Simulation summary

murdochite-type Ni6MnO8 (Fm-3m), neutral Ni vacancy | r2SCAN+U | change in total supercell magnetisation on introducing a vacancy: 0.00 μB